First-principles data

compound  system  theory  remark  result
initially clean Ru(0001) after adsorption of 15.9 Br atoms per nm²  0.76 nm² cell  r2SCAN+rVV10  a rebuilt layer, which a real surface needn't reach; from a provisional projection  ICOHP_avg,before of retained Ru–Ru back bonds for surface Ru that ends up bonded to 1 added Br -1.58 eV; bond-averaged ICOHP for intact back bonds from surface Ru with 1 added Br to neighboring Ru, after modification -1.61 eV
initially bare RuAl(110), after adsorbing 4.0 O per nm²  1.00 nm² cell  r2SCAN+rVV10  from a provisional projection; r2SCAN+rVV10's magnetism here may be an artefact; this coverage is unstable against its neighbours, or a lower structure was missed  mean ICOHP of the intact Al–Ru back bonds before modification, for surface Al bonded to 1 O of the added atoms -1.89 eV; ⟨ICOHP⟩ of intact Al–Ru backbonds, after modification, surface Al with 1 added O -1.66 eV